Calculated properties

Task: estimate the r2SCAN result for the 197Au Mössbauer spectrum of hexagonal Sr2PtAuP2 [P-6m2].
Answer: quadrupole splitting (Au) 5.26 mm/s, field gradient Vzz (Au) 49.6 ×10²¹ V/m² and field gradient's asymmetry (Au) 0.00

Task: estimate the r2SCAN result for Y2VO4(PO4) [I-4m2].
Answer: rms displacement at 298 K (Y, c) 0.059 Å, rms displacement at 298 K (Y, perpendicular to c) 0.070 Å, rms displacement at 298 K (V, c) 0.052 Å, rms displacement at 298 K (V, perpendicular to c) 0.068 Å, rms displacement at 298 K (P, c) 0.055 Å and rms displacement at 298 K (P, perpendicular to c) 0.068 Å

Q: What does r²SCAN with HSE06 band edges give for beryllium incorporated on the boron sublattice in hexagonal Sr3(BO3)P [P63/mmc] (remark: further charges may be stable)?
A: The relaxation energy (electron capture at charge 0) is 0.37 eV, the mean phonon energy (electron capture at charge 0) is 44 meV, the lower bound on the Huang Rhys factor (electron capture at charge 0) is 8.4, the classical barrier to nonradiative capture (electron capture at charge 0) is 3.04 eV, the emission peak if radiative (electron capture at charge 0) is 2.11 eV and the emission width at 300 K (electron capture at charge 0) is 0.36 eV.

Q: What does r2SCAN give for orthorhombic HfPdAu2 [Pmmn]?
A: The field gradient's asymmetry (Hf) is 0.84 and the field gradient Vzz (Pd) is 7.30 ×10²¹ V/m².